DFT results

rhombohedral BaRhPt2Ga4 [R-3m] by r2SCAN+SOC (remark: doubtful: it includes the strain energy of another functional's geometry) => formation energy -0.70 eV/atom
Mg3RuZn8 [P3m1] by r2SCAN => lattice constant a 5.052 Å, lattice constant c 8.120 Å
monoclinic K3Na3Cd3Sn2PbS12 [C2] by PBEsol (remark: doubtful: it relaxed to a cell whose proportions differ from the given one's by over 8%) => onset of strong absorption (10 per μm) 2.119 eV, reflectance at 589 nm 23.31 %, refractive index at 589 nm 2.781, extinction coefficient at 589 nm 0.458, refractive index at 193 nm 1.972, extinction coefficient at 193 nm 1.593
tetragonal LaAu2ZnGa [I-4m2], (100) face, 8.6 Å thick by PBEsol => density of states within about 0.2 eV of the Fermi level 0.680 states/eV per atom
hexagonal RuCoNi2 [P-6m2], (11-20) face, 7.6 Å thick by HISS (remark: doubtful: the run may have ended in a false, metastable or unconverged electronic or spin state) => density of states within about 0.2 eV of the Fermi level 0.239 states/eV per atom, spin polarisation near the Fermi level 3.29 %, largest spin moment on one atom 2.083 μB
orthorhombic CrRh2 [Cmcm], (010) face, 6.8 Å thick by r2SCAN => mean distance to the nearest neighbour 2.583 Å, distance between the film's outermost nuclei 5.367 Å, shortest distance between two atoms 2.552 Å
orthorhombic K2PtSb2 [Cmcm], (100) face, 13.8 Å thick by PET-OMat-S (machine-learned potential) => surface energy 0.15 J/m2
monoclinic ordered Mo2As2.5P0.5 [Cm] by PBEsol => formation energy -0.37 eV/atom
V4Mo3Fe [P4/mmm], neutral Fe-on-Mo antisite (8-fold site), 32-atom cell by optPBE-vdW => density of states within about 0.4 eV of the Fermi level 0.815 states/eV per atom, spin polarisation near the Fermi level 13.16 %, largest spin moment on one atom 1.083 μB
monoclinic V2Al3 [C2/m] by PET-MAD-S 1.6 (machine-learned potential) => volume 14.5 Å³/atom
CaAg6Al6 [C2/m], neutral Al vacancy (site 2 of 2), 26-atom cell by r2SCAN => mean outward shift of the defect site's first shell of neighbours -0.058 Å, largest shift of a host atom 0.136 Å
Ag2Cu3F8 [C2/m], (110) surface, 5.1 Å film by r2SCAN => net magnetic moment 0.23 μB/atom